DFT results

| compound | system | method | remark | surface stress component parallel to the 7.29 Å lattice vector (positive = tensile) [N/m] | surface stress in the in-plane direction orthogonal to the 7.29 Å edge of the surface cell (positive values tensile) [N/m] | magnitude of the surface shear stress along the 7.29 Å cell edge [N/m] |
|---|---|---|---|---|---|---|
| freestanding (111)-oriented monoclinic Hf0.5Zr0.5O2 (P21/c) thin film with a thickness of 6 cation layers | Hf and Zr in alternate planes, bare | r2SCAN+rVV10 | not checked against measurements | 4.65 | 1.93 | 1.40 |